DFT results

formula  case  functional  remark  result
8-formula-unit BaTiO₃ perovskite supercell with 2 Sr substituted for Ba and 2 Hf for Ti  one special quasirandom structure, stress-free, monoclinic Cm  r2SCAN+rVV10  not checked against measurements  normalised weight w_O at the valence band edge 0.99; fractional contribution of titanium to the conduction band edge 0.84; fractional contribution of hafnium to the conduction band edge 0.07; fractional contribution of oxygen to the conduction band edge 0.07
PbTiO₃ (perovskite, 8 f.u. cell, 1 Zr in place of Ti)  fully relaxed, space group P4mm  r2SCAN+rVV10  not checked against measurements; functionals give different forms of the perovskite cell  normalised weight w_O at the valence band edge 0.66; normalised weight w_Pb at the valence band edge 0.33; fractional contribution of titanium to the conduction band edge 0.98